Computed values

Within HSE06 on r2SCAN geometries, a Zn atom (bonded to 5 O; 3.11 Å from the defect) at interstitial H (charge +1; as a hydroxyl; nearest metals In at 2.5 Å, In at 2.6 Å, Zn at 2.6 Å, In at 2.7 Å and Zn at 2.7 Å) in non-crystalline In–Ga–Zn oxide with [In]:[Ga]:[Zn] = 5:1:3 (remark: such values missed their lab check; a learned potential made the glass) is found to have a ⁶⁷Zn quadrupolar coupling constant C_Q of -21.1 MHz.
Within r2SCAN, an O atom (bonded to 1 Ga and 3 Zn at 1.88 to 2.12 Å) in amorphous gallium zinc oxide with an atomic Ga:Zn ratio of 1:5 (defect-free, quenched sample 3) (remark: such values missed their lab check; a learned potential made the glass; the sign means little, as η is near 1) is found to have a NQCC C_Q for ¹⁷O of 2.53 MHz and a η (EFG) of 0.96.